Calculated properties

rev-vdW-DF2 predicts that the reaction Ru(tmm)(CO)3* → Ru(tmm)(CO)2* + CO* on Ru(10-15) precovered with 11.8 H per nm² (1.69 nm² cell, tmm: trimethylenemethane) (remark: this method missed its lab check on clean surfaces' barriers) has an energy of the activated complex relative to the reactant in the gas phase of -3.45 eV. HSE06 on r2SCAN geometries gives an O atom (bonded to 1 In and 2 Ga; 2.75 Å from the defect) at interstitial H (charge -1; as a hydroxyl; nearest metals Ga at 2.3 Å, Zn at 2.4 Å, Zn at 2.5 Å, Zn at 2.6 Å and In at 2.6 Å) in amorphous InGaZnO$_{4}$ cooled from the melt at 3 K/ps (remark: such values missed their lab check; a learned potential made the glass; it may ionize in a larger cell; metals trap two of the electrons, and in HSE06 such forms are almost never as stable as charge +1) a ¹⁷O quadrupole coupling C_Q (eQV_zz/h) of 5.42 MHz.